r²SCAN+rVV10 run on H-terminated 4H-SiC(000-1) (one H per top C) with 3.1 H per nm² replaced by Br, in-plane supercell area: 0.98 nm2 (remark: on the hexagonally stacked one of this polytype's two terraces; this method missed its lab check on level shifts) finished: energy of the highest occupied electronic state in the slab's upper half, with the vacuum level at zero = -5.28 eV, E_CBM − E_vac for the slab's top half = -2.47 eV
r²SCAN+rVV10 run on antipolar o-Hf0.5Zr0.5O2 (Pbca) with Ce substituted at 12.5% of the cation sites, coherent with the (001) plane of the polar phase at +2% biaxial strain, in its own most stable orientation, one SQS supercell (Hf14Zr14Ce4O64) (remark: not checked against measurements) finished: smallest of the three pseudocubic lattice parameters = 4.990 Å, intermediate axis length of the pseudocubic unit cell = 5.195 Å, pseudocubic long-axis length = 5.394 Å
TASK run on Al_In near the a-Al2O3/a-In3GaZn2O8 interface, d = 6.6 Å from interface 1 into a-In3GaZn2O8, local coordination 6 × O (remark: one site in one model; shallow levels aren't counted) finished: stable charge q between the valence and conduction band edges of a-In3GaZn2O8 = 0.00 e
PBEsol run on antipolar orthorhombic (Pbca) ZrO2 with La on 6.25% of the cation sites and compensating vacancies on 1.56% of the O sites, clamped to the polar phase's (111) plane at +3% biaxial strain, in its own lowest orientation, one quasi-random Zr30La2O63 cell (remark: not checked against measurements) finished: excess energy over the monoclinic thin film = 31.9 meV per formula unit
r²SCAN ΔSCF on r²SCAN+rVV10 geometries run on bare, unpassivated (001) surface of the C54 polymorph of TiSi2, O atom (bonded to S, and to Si and Ti of the surface) of intact adsorbed SO2, coverage 0.64 × 10¹⁴ cm⁻² (remark: not checked against measurements; the thin slab distorts; the surface is metastable, as it has a lower form; at best metastable, as a reacted form is lower) finished: O 1s BE shift (after adding the work function of the surface without adsorbates, reference: O attached to S in SO2 vapor) = -4.07 eV, O 1s BE shift, initial-state part (adsorbate-free surface WF added, reference: O bonded to S in gas-phase SO2) = -0.32 eV, O 1s BE shift due to final-state effects, referenced to O bound to S in SO2 vapor (WF of the adsorbate-free surface added to the BE) = -3.75 eV
RPBE on rescaled r²SCAN geometries run on niobium metal [Im-3m, No. 229], substrate-free layer, 0.7 nm thick, parallel to the (110) plane, thickness: 3 atomic layers, adsorbate: H (ordered, top side only), coverage: 6.4 atoms/nm² (remark: not checked against measurements) finished: surface binding energy per adsorbed H atom with respect to ½ H2 (negative if favourable, not ZPE-corrected) = -0.80 eV
optB88-vdW//rev-vdW-DF2 run on reaction Al(CH3CH(CH2)CH3)(Me-amd)* → Al(CH3CH(CH2)CH3)* + Me-amd* on Al/Cu-terminated θ-CuAl2(101), Me-amd: N,N'-dimethylacetamidinate (remark: the same calculation in rev-vdW-DF2 missed its lab check; DFT didn't follow the whole path) finished: activation barrier relative to the adsorbed reactant = 0.71 eV
r²SCAN+rVV10 run on one Ca atom on suspended single-layer 1H-MoTe2 with two vertically aligned Te vacancies, one per face, TS for passing through the sheet finished: atom-to-midplane distance of the sheet = 2.09 Å, Bader charge on the Ca atom = 1.40 e, atomic moment of calcium by Hirshfeld analysis = 0.08 μB, net magnetic moment (spin) = 2 μB, distance of closest approach between Ca and Te atoms = 3.14 Å, distance of closest approach between Ca and Mo atoms = 3.18 Å
optB88-vdW//rev-vdW-DF2 run on N2O* dissociation to N2* + O* on CO/Rh(111) with 9.9 CO species/nm², periodic surface cell of 1.01 square nanometres (remark: not checked against measurements) finished: reaction energy E_rxn, non-interacting separate adsorbates = -1.89 eV
ωB97M-V//r²SCAN+rVV10 with a CCSD(T) cluster correction run on amorphous SiO2 with a surface OH concentration of 4.1 per nm², reaction O-H* + O-NbF4* → (O)2NbF3* + HF (later ligand exchange; following O-H* + NbF5 → O-NbF4* + HF; the grafted Nb is bonded to one O and one OH of the surface), 1.45 nm² simulation cell (remark: not checked against measurements; one patch of a glass that a learned potential made) finished: reaction energy ΔEr to the isolated products = 1.33 eV, ΔE_rxn (adsorbed products, before desorption) = 1.05 eV, E_des of the gaseous product = 0.29 eV
r2SCAN run on platinum dialuminide [Fm-3m, No. 225], I bound to the Al vacancy, I adjacent to 4 Pt and 6 Al finished: Bader charge on I = -0.09 e, I Bader volume = 24.8 Å³
PBEsol on HSE06 geometries run on wurtzite gallium(III) nitride, defect pair of germanium substituting for gallium and a fluorine interstitial defect (Ge(Ga)–F(i)), charge +1, spin 1/2, about C1 symmetry, nucleus: Ga with 4 N at 1.89 to 1.95 Å, 1.89 Å from the atom with the most spin (remark: this charge is never the stable one; the isotropic part lacks core polarization) finished: isotropic hf interaction constant a of ⁶⁹Ga = -88.2 MHz, dipolar hyperfine coupling T(⁶⁹Ga) (A∥ = A_iso + 2T) = 1.81 MHz
r²SCAN+rVV10 run on S/Mo(211) with 16.5 S atoms nm⁻² adsorbed on the originally clean surface, in-plane supercell area: 0.97 nm2 (remark: a rebuilt layer, which a real surface needn't reach; r2SCAN+rVV10's magnetism here may be an artefact; this method missed its lab check on level shifts) finished: work function Φ = 5.28 eV, ΔΦ relative to the unmodified surface = 1.08 eV
HSE06 run on C-for-Si substitution in the near-interface region of the SiO2/4H-SiC(11-20) stack, layer: amorphous SiO2, distance from interface 2: 0.6 Å, bonded atoms: 1 C + 3 O (remark: one site in one model; shallow levels aren't counted; involves a charge that breaks a bond of the interface's own; its depth differs with its charge) finished: stable charge state q at EF = EV (4H-SiC) = 2 e, stable charge state at the CBM of 4H-SiC = -2 e
harmonic transition-state theory on rev-vdW-DF2 run on reaction Al(CH3)2Cl* → Al(CH3)Cl* + CH3* on Al-terminated Al3Ti(110) precovered with 3.6 CH3CH(CH3)O per nm², periodic surface cell of 1.4 square nanometres (remark: this method missed its lab check on clean surfaces' barriers; the layer rearranges into a higher form than its reference, and a lower one may exist; no saddle, and the path may rise further; may be too fast, as any rise to the separated fragments isn't counted) finished: log10(reaction probability per collision from the gas) at 300 °C, site blocking by the layer ignored = -2.9
HISS run on Ga vacancy in the interface region of an Al2O3 overlayer on Ga-terminated GaAs(001), GaAs side of interface 1 (upper cation-terminated (001) face, against Al2O3), 6.1 Å deep, coordinated by 4 As (remark: one site in one model; not converged with the cell's size; the same calculation in HSE06 missed its lab check) finished: E(-2/-3) − EV, with EV of GaAs = 0.87 eV